Computed values

| crystal | symmetry | functional | result | experiment |
|---|---|---|---|---|
| monoclinic barium platinum sulfide BaPt2S4 | P21/m, No. 11 | r2SCAN shifted to the HSE06 gap | long-wavelength index of refraction 2.82; high-frequency relative permittivity 7.98; refractive index at 589 nm 3.19; birefringence Δn at long wavelengths 0.225; birefringence (λ = 589 nm) 0.446; lowest photon energy with direct absorption coefficient α_dir ≥ 1 μm⁻¹ 2.31 eV | - |
| trigonal CsFeO8S2 | P-3m1, No. 164 | r2SCAN+U shifted to the HSE06 gap | long-wavelength index of refraction 1.66; high-frequency relative permittivity 2.75; refractive index at 589 nm 1.71; birefringence Δn at long wavelengths 0.003; birefringence (λ = 589 nm) 0.008; Abbe value 15 | - |
| C15H12Br2O | Cc | r2SCAN+rVV10 shifted to the HSE06 gap | long-wavelength index of refraction 1.82; high-frequency relative permittivity 3.30; refractive index at 589 nm 1.87; birefringence Δn at long wavelengths 0.176; birefringence (λ = 589 nm) 0.205; Abbe value 19 | - |
| triclinic ClO9ReS2 | P-1, No. 2 | r2SCAN+rVV10 shifted to the HSE06 gap | long-wavelength index of refraction 1.86; high-frequency relative permittivity 3.46; refractive index at 589 nm 1.91; birefringence Δn at long wavelengths 0.151; birefringence (λ = 589 nm) 0.187; Abbe value 21 | - |
| triclinic AmFrO8S2 | P-1, No. 2 | r2SCAN shifted to the HSE06 gap | long-wavelength index of refraction 1.56; high-frequency relative permittivity 2.45; refractive index at 589 nm 1.58; birefringence Δn at long wavelengths 0.015; birefringence (λ = 589 nm) 0.014; Abbe value 59 | - |
| monoclinic CrO6P2 | C2/c, No. 15 | r2SCAN+U shifted to the HSE06 gap | long-wavelength index of refraction 1.55; high-frequency relative permittivity 2.41; refractive index at 589 nm 1.57; birefringence Δn at long wavelengths 0.049; birefringence (λ = 589 nm) 0.050; Abbe value 58 | - |
| orthorhombic strontium yttrium gallium oxide SrYGa3O7 | Cmm2, No. 35 | r2SCAN shifted to the HSE06 gap | long-wavelength index of refraction 1.79; high-frequency relative permittivity 3.20; refractive index at 589 nm 1.82; birefringence Δn at long wavelengths 0.041; birefringence (λ = 589 nm) 0.043; Abbe value 44 | - |
| cubic intermetallic ZrIrCuSn | F-43m, No. 216 | r2SCAN shifted to the HSE06 gap | long-wavelength index of refraction 4.64; high-frequency relative permittivity 21.5; refractive index at 589 nm 6.22; lowest photon energy with direct absorption coefficient α_dir ≥ 1 μm⁻¹ 1.52 eV; theoretical optical absorption onset relative to Eg 0.82 eV; lowest photon energy with direct absorption coefficient α_dir ≥ 10 μm⁻¹ 1.73 eV | - |
| monoclinic potassium praseodymium actinium selenide K3PrAc2Se6 | C2/m, No. 12 | r2SCAN+rVV10 shifted to the HSE06 gap | long-wavelength index of refraction 2.21; high-frequency relative permittivity 4.89; refractive index at 589 nm 2.34; birefringence Δn at long wavelengths 0.115; birefringence (λ = 589 nm) 0.151; Abbe value 12 | - |
| trigonal Br7Sc3Se | P3m1, No. 156 | r2SCAN+rVV10 shifted to the HSE06 gap | long-wavelength index of refraction 2.10; high-frequency relative permittivity 4.42; refractive index at 589 nm 2.20; birefringence Δn at long wavelengths 0.087; birefringence (λ = 589 nm) 0.111; Abbe value 14 | - |
| trigonal strontium palladium iridium oxide SrPdIrO6 | P-31c, No. 163 | r2SCAN shifted to the HSE06 gap | long-wavelength index of refraction 2.59; high-frequency relative permittivity 6.72; refractive index at 589 nm 3.07; birefringence Δn at long wavelengths 0.337; birefringence (λ = 589 nm) 0.661; lowest photon energy with direct absorption coefficient α_dir ≥ 1 μm⁻¹ 2.01 eV | - |
| tetragonal tantalum cobalt arsenide Ta4Co5As5 | I-4, No. 82 | r2SCAN shifted to the HSE06 gap | long-wavelength index of refraction 3.96; high-frequency relative permittivity 15.7; refractive index at 589 nm 4.89; birefringence Δn at long wavelengths 0.016; birefringence (λ = 589 nm) 0.085; lowest photon energy with direct absorption coefficient α_dir ≥ 1 μm⁻¹ 2.04 eV | - |
| orthorhombic potassium copper oxide K3Cu2O4 | Cmcm, No. 63 | r2SCAN shifted to the HSE06 gap | long-wavelength index of refraction 1.90; high-frequency relative permittivity 3.60; refractive index at 589 nm 2.09; birefringence Δn at long wavelengths 0.403; birefringence (λ = 589 nm) 0.759; lowest photon energy with direct absorption coefficient α_dir ≥ 1 μm⁻¹ 2.19 eV | - |
| InGaSe3 | C2/m | r2SCAN+rVV10 shifted to the HSE06 gap | long-wavelength index of refraction 2.80; high-frequency relative permittivity 7.83; refractive index at 589 nm 3.29; birefringence Δn at long wavelengths 0.226; birefringence (λ = 589 nm) 0.569; lowest photon energy with direct absorption coefficient α_dir ≥ 1 μm⁻¹ 1.60 eV | - |
| monoclinic NiAu2(NH3)2(CN)4 | C2/c, No. 15 | r2SCAN+rVV10 shifted to the HSE06 gap | long-wavelength index of refraction 1.96; high-frequency relative permittivity 3.84; refractive index at 589 nm 2.29; birefringence Δn at long wavelengths 0.293; birefringence (λ = 589 nm) 0.914; lowest photon energy with direct absorption coefficient α_dir ≥ 1 μm⁻¹ 2.20 eV | - |
| monoclinic beryllium tin fluoride BeSnF4 | P21/m, No. 11 | r2SCAN+rVV10 shifted to the HSE06 gap | long-wavelength index of refraction 1.63; high-frequency relative permittivity 2.64; refractive index at 589 nm 1.65; birefringence Δn at long wavelengths 0.047; birefringence (λ = 589 nm) 0.054; Abbe value 34 | - |
| CaCuScTe3 | P21/m | r2SCAN+rVV10 shifted to the HSE06 gap | long-wavelength index of refraction 3.05; high-frequency relative permittivity 9.32; refractive index at 589 nm 3.82; birefringence Δn at long wavelengths 0.194; birefringence (λ = 589 nm) 0.856; lowest photon energy with direct absorption coefficient α_dir ≥ 1 μm⁻¹ 1.44 eV | - |
| monoclinic strontium tin bromide SrSnBr4 | P2/m, No. 10 | r2SCAN+rVV10 shifted to the HSE06 gap | long-wavelength index of refraction 2.02; high-frequency relative permittivity 4.10; refractive index at 589 nm 2.11; birefringence Δn at long wavelengths 0.086; birefringence (λ = 589 nm) 0.096; Abbe value 15 | - |
| trigonal potassium lithium rhodium bromide K2LiRhBr6 | P-3m1, No. 164 | r2SCAN+rVV10 shifted to the HSE06 gap | long-wavelength index of refraction 1.95; high-frequency relative permittivity 3.78; refractive index at 589 nm 2.03; birefringence Δn at long wavelengths 0.022; birefringence (λ = 589 nm) 0.035; Abbe value 13 | - |
| monoclinic C6H16Cl2GeN8 | C2/c, No. 15 | r2SCAN+rVV10 shifted to the HSE06 gap | long-wavelength index of refraction 1.75; high-frequency relative permittivity 3.05; refractive index at 589 nm 1.78; birefringence Δn at long wavelengths 0.219; birefringence (λ = 589 nm) 0.240; Abbe value 33 | - |
| K2Mg(CO3)2·4H2O | P21/c | r2SCAN+rVV10 shifted to the HSE06 gap | long-wavelength index of refraction 1.51; high-frequency relative permittivity 2.29; refractive index at 589 nm 1.52; birefringence Δn at long wavelengths 0.056; birefringence (λ = 589 nm) 0.058; Abbe value 77 | refractive index 1.485 (baylissite, at 589 nm) |
| monoclinic cobalt manganese oxide Co3Mn5O16 | Cm, No. 8 | r2SCAN+U shifted to the HSE06 gap | long-wavelength index of refraction 2.71; high-frequency relative permittivity 7.35; refractive index at 589 nm 2.96; birefringence Δn at long wavelengths 0.146; birefringence (λ = 589 nm) 0.187; lowest photon energy with direct absorption coefficient α_dir ≥ 1 μm⁻¹ 2.80 eV | - |
| Ba2Mn(HPO4)2(H2PO4)2 | P21/c | r2SCAN+U shifted to the HSE06 gap | long-wavelength index of refraction 1.63; high-frequency relative permittivity 2.65; refractive index at 589 nm 1.64; birefringence Δn at long wavelengths 0.034; birefringence (λ = 589 nm) 0.035; Abbe value 77 | - |
| triclinic CuC6H8O4·2H2O | P-1, No. 2 | r2SCAN+rVV10 shifted to the HSE06 gap | long-wavelength index of refraction 1.61; high-frequency relative permittivity 2.60; refractive index at 589 nm 1.63; birefringence Δn at long wavelengths 0.124; birefringence (λ = 589 nm) 0.133; Abbe value 56 | - |